Computed values

Formula; Space group; Case; Functional; Remark; Result
180°-twisted PtS2 bilayer with AbC CbA stacking; -; in-plane lattice strained -2% along both axes, site letters run upward, cations lowercase and anions uppercase; optB86b-vdW; "not checked against measurements; sensitive to the choice of valence shells"; "energy relative to AbC AcB stacking 93.64 meV per unit cell; interlayer spacing between the facing atomic planes 3.661 Å"
gaseous Sb(NH2); -; name: amidoantimony; ωB97X-D3(BJ); a ground state's spin is unsure; zero-point energy 0.659 eV
SiO2 on the polar faces of 4H-SiC; -; "Si atom (bonded to 3 O at 1.61 to 1.64 Å and 1 C at 1.90 Å; 2.4 Å from the defect's centre; 1.2 Å into the amorphous SiO2 from the interface at the C face (000-1) of 4H-SiC) at interstitial C (charge -1; spin moment 1 μB; 1.8 Å into the amorphous SiO2 from the interface at the C face (000-1) of 4H-SiC) in a stack"; PBEsol ΔSCF on HSE06 geometries; "atoms' shifts narrowly missed their lab check; one small model of the interface; the frozen core made Si's shifts 12% too large in test molecules; includes this model's interface dipole"; "initial-state part of the Si 2p shift (relative to the mean line inside the 4H-SiC without the defect) -0.16 eV; final-state (screening) part of the Si 2p shift (relative to the mean line inside the 4H-SiC without the defect) 0.81 eV"
aqueous cleavage of the B-O bond of B(OH)2-OSi(OH)3 (a cluster model of borosilicate glass) by HF with H3PO4; -; explicit solvation by 3 extra waters, 1 molar etchant in preassociated form, associative channel; ωB97M-V/C-PCM//B3LYP-D4; "this method missed its lab check; the change with temperature is unreliable"; "log10 of the Eyring rate per bond in s⁻¹ (80 °C, 1 mol/L of preassociated etchant) 2.6; log10 of the Eyring rate per bond in s⁻¹ (160 °C, 1 mol/L of preassociated etchant) 2.3"
gas-phase dissociation Si(OH)(OEt)2 → Si(OH)(OEt) + OEt; -; -; r2SCAN-D4//ωB97X-D3(BJ); "not checked against measurements; a structure keeps a stray imaginary mode"; bond dissociation energy at 0 K 2.88 eV
quartz (SiO2); P3221, trigonal; (H_i + P_Si) complex, charge +1, spin 1/2, about C1 symmetry, nucleus: P with 3 O at 1.51 to 1.55 Å, part of the defect and with the most spin; HSE; this charge is never the stable one; "net spin on the atom (in its Voronoi cell) 0.601 electrons; net s spin on the atom (in its PAW sphere) 0.121 electrons; net p spin on the atom (in its PAW sphere) 0.243 electrons; net d spin on the atom (in its PAW sphere) 0.042 electrons"
Cu (111), bare; -; full inhibitor layer of butylsilane (bound by SiH3(nBu) → SiC4H11* + ½ H2), in-plane cell area 1.48 nm², areal density of 6.1 molecules/nm²; optB88-vdW//r2SCAN+rVV10; "r2SCAN+rVV10 missed its lab check on layers' densities and losses; a denser layer of further products may form"; "mean reaction energy per molecule -0.84 eV; reaction energy of putting back the most weakly held molecule -1.06 eV"
the gas-phase dissociation PdCl⁺ → Pd⁺ + Cl; -; -; ωB97M-V//ωB97X-D3(BJ); "not checked against measurements; includes a large, rough spin-orbit shift"; dissociation energy at 0 K 1.29 eV